Simulation summary

Calculations on monoclinic Mg8Ni2Ir [C2/m, #12] with r²SCAN yield a DOS at EF with SOC of 0.38 per eV per atom and an atomization energy per atom with SOC of 2.77 eV/atom.
Calculations on orthorhombic LaSi2P6 [Cmc2_1, #36] with r²SCAN yield a mean atoms-in-molecules (AIM) basin volume for La of 22.1 Å³, a mean atoms-in-molecules (AIM) basin volume for Si of 8.7 Å³ and a mean atoms-in-molecules (AIM) basin volume for P of 24.9 Å³.